Computed values

compound, space group, case, functional, remark, result
C12H4P2Se2, P-1, -, rVV10, -, volume 14 Å³ per atom
CuAgGa2Se4, Aem2, -, DFT (r2SCAN), -, density of states within about 0.4 eV of the Fermi level 0.050 states/eV per atom; energy relative to the I-4 order 39.82 meV/atom
Fe2ZrGe2, I4/mmm, on the lattice of Fe2ZrSi2, AM05, -, density of states within about 0.2 eV of the Fermi level 0.787 states/eV per atom
CsRb2IrO4, I-4m2, -, vdW-DF2, -, largest spin moment on one atom 0.933 μB
Zr3Mo3Ge2Si, P-62m, -, r²SCAN+rVV10, -, energy of formation -0.7 eV per atom
Sc5Rh4Pd, P4/mmm, -, MACE-MPA-0 (machine-learned potential), -, elastic constant C44 50.39 GPa; Poisson's ratio (Hill average) 0.326; longitudinal speed of sound in a polycrystal 5.177 km/s; transverse speed of sound in a polycrystal 2.631 km/s; elastic Debye temperature 341.0 K
Pb2ZnHgTe4, P2/m, under 3 GPa pressure, DFT (r2SCAN), -, volume 29 Å³ per atom
fct CoPt, -, "(001) biaxial strain, ε = -2.25%", HSE03, doubtful, energy relative to the unstrained cell 7.270 meV/atom